Calculated properties

We ran PBEsol ΔSCF on r2SCAN+rVV10 geometries on a Cl atom (bonded to 4 Cu of the surface) of reacted Si2Cl6 (split into Cl5Si2 (on Cu) and Cl (on Cu)) on bare Cu(100) (coverage 0.99 per nm²) (remark: not checked against measurements; other products may be lower) and found that its ΔBE(Cl 2p3/2) vs. Cl bonded to Si in Si<sub>2</sub>Cl<sub>6</sub>(g) (adsorbate-free surface work function Φ added) is -3.01 eV.